Compound	Symmetry	System	Theory	Result
LaFe2Ge	P63/mmc	-	r2SCAN	density of states within about 0.2 eV of the Fermi level 0.739 states/eV per atom; spin polarisation near the Fermi level -47.48 %; largest spin moment on one atom 2.568 μB
tetragonal IrNi₂Cu₂Al₅	P4mm, No. 99	-	PBEsol	density of states within about 0.2 eV of the Fermi level 0.274 states/eV per atom
tetragonal TaNi₂Zn₃	P4/mmm, No. 123	-	r2SCAN-L	density of states within about 0.2 eV of the Fermi level 0.506 states/eV per atom
trigonal OsF₆ (osmium(VI) fluoride)	P3̄1m, No. 162	-	r2SCAN+D3(BJ)	density of states within about 0.2 eV of the Fermi level 0.870 states/eV per atom; spin polarisation near the Fermi level 100 %; largest spin moment on one atom 1.511 μB
MnCo2InN	P4/mmm	-	MS-B86bl	density of states within about 0.2 eV of the Fermi level 0.564 states/eV per atom; spin polarisation near the Fermi level -37.86 %; largest spin moment on one atom 2.940 μB
tetragonal LuNiC₂	P4/nmm, No. 129	fixed ScNiC₂ cell	r2SCAN	density of states within about 0.2 eV of the Fermi level 0.367 states/eV per atom; shear modulus (Hill average) 127.8 GPa; Young's modulus (Hill average) 328.1 GPa; elastic constant C11 404.7 GPa; elastic constant C12 216.7 GPa; elastic constant C13 132.1 GPa
monoclinic MoIrAu	P2₁/m, No. 11	-	HSE06	density of states within about 0.2 eV of the Fermi level 0.343 states/eV per atom; shear modulus (Hill average) 76.81 GPa; Young's modulus (Hill average) 211.0 GPa; Poisson's ratio (Hill average) 0.373; longitudinal speed of sound in a polycrystal 4.652 km/s; transverse speed of sound in a polycrystal 2.091 km/s
tetragonal Ta₃Cr₂	I4/mmm, No. 139	-	HLE17	density of states within about 0.2 eV of the Fermi level 1.076 states/eV per atom